Calculated properties

Compound  Symmetry  Method  Remark  Energy relative to the composition-weighted average of Zr4AsSe5 and Zr4AsS5 in their C2/m forms [meV per atom]
Zr4AsSeS4  Cm  HSE12s  doubtful: it includes the strain energy of another functional's geometry  -3.574